DFT results

## AlP [P4_2/mnm, No. 136], +3% uniaxial strain along [001]
GFN1-xTB (tight binding) results
strain energy: 5.922 meV/atom
uniaxial stress σ (positive in tension): 2.762 GPa

## InNi3 [P6_3/mmc, No. 194], +4.5% biaxial strain in the (11-20) plane
N12 results
remark: doubtful
strain energy: 35.02 meV/atom
average in-plane normal stress (+ tensile, − compressive): 9.919 GPa

## Al2InN3 [P3m1, No. 156], -1.5% uniaxial strain along [0001]
MACE-MPA-0 (machine-learned potential) results
strain energy: 2.885 meV/atom
uniaxial stress σ (positive in tension): -4.999 GPa

## CaAgRhH6 [F-43m], +0.75% uniaxial strain along [001]
PET-OMat-S (machine-learned potential) results
strain energy: 0.096 meV/atom
uniaxial stress σ (positive in tension): 0.451 GPa

## C3GeSi2 [Cm, No. 8], +2% biaxial strain in the (001) plane, other dimensions held
GFN1-xTB (tight binding) results
strain energy: 13.03 meV/atom
average in-plane normal stress (+ tensile, − compressive): 8.362 GPa

## BaCuGaPd [R3m, No. 160], -1.5% biaxial strain in the (0001) plane
AM05 results
remark: doubtful
strain energy: 5.534 meV/atom

## ScAl3N4 [P3m1], +0.5% biaxial strain in the (0001) plane
vdW-DF2 results
strain energy: 0.590 meV/atom
average in-plane normal stress (+ tensile, − compressive): 1.700 GPa

## ordered Ba0.5Ca0.5F [R-3m, No. 166], +1.6% uniaxial strain along [11-20]
r²SCAN results
strain energy: 0.923 meV/atom
uniaxial stress σ (positive in tension): 0.692 GPa

## Mg2Zn3S5 [R3m], +1.12% shear strain between [1-100] and [11-20]
BEEF-vdW results
strain energy: 0.173 meV/atom
shear stress: 0.293 GPa

## PtS6SnZr [P3m1, No. 156], +1.5% shear strain between [1-100] and [0001]
PET-OMAD-S+D3(BJ) (machine-learned potential) results
remark: doubtful: it relaxed to a cell whose proportions differ from the given one's by over 8%
strain energy: 0.310 meV/atom
shear stress: 0.345 GPa

## emplectite (BiCuS2), -2.4% uniaxial strain along [001], other dimensions held
PBEsol results
strain energy: 3.844 meV/atom
uniaxial stress σ (positive in tension): -2.505 GPa

## Mg2Se3Sn2Te [Cm, No. 8], -3% biaxial strain in the (100) plane
PET-OMat-S (machine-learned potential) results
strain energy: 8.966 meV/atom
average in-plane normal stress (+ tensile, − compressive): -1.861 GPa